| Crystal | Space group | System | Functional | Remark | Result |
|---|---|---|---|---|---|
| GeP | - | freestanding sheet, biaxial in-plane strain ε = +0.5% | PET-OMAD-S (machine-learned potential) | - | elastic strain energy 0.378 meV atom⁻¹; avg. in-plane σ2D (tension > 0) 0.375 N/m |
| CdS3Zn2 | P3m1, #156 | uniaxial strain ε = -3% along [11-20] | CHGNet 0.3.0 (machine-learned potential) | - | elastic strain energy 2.880 meV atom⁻¹; uniaxial stress σ (positive in tension) -1.384 GPa |
| InGaSe2 | - | sheet, +3.2% uniaxial strain along a shortest lattice vector | PBEsol | - | elastic strain energy 5.809 meV atom⁻¹; σ2D (uniaxial, tensile positive) 1.648 N/m |
| Ge3Si5 | Cm | -1.5% biaxial strain in the (100) plane | GFN1-xTB (tight binding) | - | elastic strain energy 5.018 meV atom⁻¹; direction-averaged in-plane stress σip (positive for tension) -2.292 GPa |
| OTe2Y2 | P-6m2, #187 | uniaxial strain ε = -2% along [0001] | AM05 | - | elastic strain energy 6.076 meV atom⁻¹; uniaxial stress σ (positive in tension) -3.611 GPa |
| chalcopyrite BeN2Si | - | +2.4% axial strain along [001] at fixed cross-section | PET-OMat-S+D3(BJ) (machine-learned potential) | - | elastic strain energy 6.039 meV atom⁻¹; uniaxial stress σ (positive in tension) 9.606 GPa |
| MgMo4Al | C2/m | +2.4% biaxial strain in the (001) plane | PET-OMat-S (machine-learned potential) | - | elastic strain energy 12.06 meV atom⁻¹; direction-averaged in-plane stress σip (positive for tension) 4.858 GPa |
| N2NbSY | P-6m2, #187 | uniaxial strain ε = -0.5% along [0001] | PBE | - | elastic strain energy 0.234 meV atom⁻¹; uniaxial stress σ (positive in tension) -0.878 GPa |
| ordered In1.5Al0.5O3 | R3, #146 | biaxially strained by +1.6% in the (0001) plane | SevenNet-l3i5 (machine-learned potential) | - | elastic strain energy 6.490 meV atom⁻¹; direction-averaged in-plane stress σip (positive for tension) 5.363 GPa |
| ZnTlGaO4 | R3m | +2.25% biaxial strain in the (10-10) plane, other dimensions held | PET-MAD-S 1.6+D3(BJ) (machine-learned potential) | - | elastic strain energy 13.37 meV atom⁻¹; direction-averaged in-plane stress σip (positive for tension) 7.455 GPa |
| SbAs | R3m | +1.5% shear strain between [11-20] and [0001] | SevenNet-l3i5 (machine-learned potential) | - | elastic strain energy 0.385 meV atom⁻¹; shear stress component 0.305 GPa |
| CoO | I-4m2, #119 | [110], [001] shear strain component = +1.2% | rigid-ion Morse (force field) | doubtful | elastic strain energy 0.333 meV atom⁻¹; shear stress component 0.740 GPa |